First-principles data

HSE06-D3//r2SCAN+rVV10 run on hydroxylated bixbyite In₂O₃(111) (3.4 bridging OH per nm²) with adsorbed TiCl₄, adsorbed as the whole molecule, 0.56 per square nanometre (remark: not checked against measurements; a bond of the surface opens) finished: adsorption energy (negative if bound) = -3.07 eV